At the HSE06+D3(BJ) level, Si₆H₁₆O₄P₂ (No. 2) (remark: doubtful) shows an effective mass of electrons of 0.69 mₑ. According to PBEsol+DMFT, YNi₂Mg₃ (No. 191) has a maximum dynamically screened moment of a d shell in the paramagnetic state of 0.037 μ_B, a largest instantaneous d-shell magnetic moment of 0.893 μ_B and a ratio of the quasiparticle effective mass to the band mass of 1.113. According to GGA-PBEsol, YSbO₄ (No. 141) has a compression modulus of 131 GPa. At the r2SCAN meta-GGA level, C14H14N4Se6 (P-1) shows a calculated bandgap of 0.0 eV.